First-principles data

Q: What does DFT-PBE give for K$_2$TaNbO$_6$ (R3m) (remark: doubtful: it includes the strain energy of another functional's geometry)?
A: The enthalpy of formation is -2.6 eV/atom.